Compound; Space group; Case; Method; Remark; Result
Ca2SnS3O; Pmc21, #26; -; GAM; doubtful: it includes the strain energy of another functional's geometry; formation energy -1.2 eV/atom
In2SiS3; P-1, #2; -; MS0; doubtful: it includes the strain energy of another functional's geometry; formation energy -0.5 eV/atom
intermetallic AgCu2Al4; I4mm, #107; -; PBEsol; -; density of states within about 0.2 eV of the Fermi level 0.335 states/eV per atom
intermetallic PtPdZn4; C2/m, #12; (100) face, 16.2 Å thin film; r2SCAN; -; surface energy 1.0 J/m2